According to HSE06 hybrid DFT, Sr$_{2}$Bi$_{2}$S$_{5}$ (P$\bar{3}$m1, trigonal) has a calculated least direct gap of 1.78 eV.

In the lab, Lu2Co12P7 (P-6) shows a saturation moment per atom of 0.19 μB. At the r2SCAN meta-GGA level, Lu$_{2}$Co$_{12}$P$_{7}$ (P$\bar{6}$, hexagonal) shows a net moment of 0.3 μB per atom.

According to r2SCAN+rVV10, the (150) TaNiB surface (Cmcm, orthorhombic) (no spin) has a surface energy of 3.5 J/m².

According to RPBE, the (110) CoNi$_{2}$ surface (Immm, orthorhombic) (remark: on (110), next to Co and Ni) has an energy of NH3's fragments side by side in RPBE of -0.25 eV.

At the r2SCAN+rVV10 level, Ba2PdGa (R3m) shows a bulk modulus of 17 GPa.

According to r2SCAN+U, Sr$_{2}$Mn$_{2}$O$_{5}$ (Pbam, orthorhombic) has a calculated least direct gap of 1.97 eV.

According to r2SCAN+rVV10, the (02-21) surface of SnSb3 (R-3m) has a surface energy of 0.5 J/m².

According to r2SCAN meta-GGA, MgVO3 (Cmcm) (remark: the magnetic order is undecided) has a net moment of 0.2 μB per atom.

According to r2SCAN+rVV10, Mg2TeSe (R3m) has a bulk modulus of 43 GPa.

At the r2SCAN meta-GGA level, Tl$_{3}$NbO$_{4}$ (P6$_{3}$, hexagonal) shows a net moment of 0.0 μB per atom.

According to r2SCAN+rVV10, the (01$\bar{1}$2) Cs$_{4}$CaI$_{6}$ surface (R$\bar{3}$c, rhombohedral) has a surface energy of 0.2 J/m².

At the r2SCAN meta-GGA level, the (100) Ni$_{3}$Cu$_{4}$Zn surface (P4/mmm, tetragonal) (no spin) shows a work function of 4.4 eV.